{"formula": "WNbN2Cl2", "sg": "Cm", "xc": "PBE+D3(BJ)", "average Cl-site bond length (13 nearest neighbors) [Å]": 2.972}